MnRhSnO6 (space group P4_2nm, no. 102) / r²SCAN+U / n-type DOS effective mass 7.8 m0 / CB effective density of states at 300 K 5.4e+20 cm⁻³ / splitting between the lowest CB and the next like-spin CB 0.00 eV / energy distance to the bottom of the conduction band of opposite spin 1.00 eV / hole effective mass m_p* 4.2 m0 / density-of-states mass m_d* for holes 6.7 m0